DFT results

| formula | system | method | remark | vacuum work function [eV] |
|---|---|---|---|---|
| B2 C1 Te1 | freestanding sheet | revPBE | doubtful | 2.63 |